{"formula": "ordered Cd0.8Hg0.2Te (010) surface", "sg": "Cm", "case": "9.2 Å thick film", "xc": "r2SCAN", "electron affinity [eV]": 3.87}